We ran ωB97X-D3(BJ) on gaseous NH2I⁻ (doublet, in loosely held pieces, anion of: iodoamine) and found that its Hirshfeld charge on the N atom is -0.29 e, its Hirshfeld charge on each H atom is 0.08 e, its Hirshfeld charge on the I atom is -0.89 e, its Hirshfeld spin population on the N atom is 0.91, its Hirshfeld spin population on each H atom is 0.05 and its Hirshfeld spin population on the I atom is 0.00. When gaseous NF2 (name: nitrogen difluoride) is calculated with ωB97X-D3(BJ), the Hirshfeld charge on the N atom is 0.07 e, the Hirshfeld charge on each F atom is -0.04 e, the Hirshfeld spin population on the N atom is 0.76 and the Hirshfeld spin population on each F atom is 0.12. When gaseous NCl2Br (name: bromodichloroamine) is calculated with ωB97X-D3(BJ), the Hirshfeld charge on the N atom is -0.09 e, the Hirshfeld charge on each Cl atom is 0.02 e and the Hirshfeld charge on the Br atom is 0.05 e. We ran ωB97X-D3(BJ) on gaseous NFCl (name: chlorofluoronitrogen) and found that its Hirshfeld charge on the N atom is -0.01 e, its Hirshfeld charge on the F atom is -0.04 e, its Hirshfeld charge on the Cl atom is 0.05 e, its Hirshfeld spin population on the N atom is 0.73, its Hirshfeld spin population on the F atom is 0.12 and its Hirshfeld spin population on the Cl atom is 0.15.